Simulation summary

## triclinic C9H12OS5 (P-1, #2)
r2SCAN+rVV10 results
C44: 9.1 GPa
C55: 8.7 GPa
C66: 7.4 GPa
C14: -0.8 GPa
C15: -3.5 GPa
C16: 3.0 GPa

## monoclinic VMgP2O7 (C2, #5)
r2SCAN+U results
C44: 109 GPa
C55: 78.8 GPa
C66: 54.0 GPa
C15: -0.6 GPa
C25: 28.5 GPa
C35: 11.3 GPa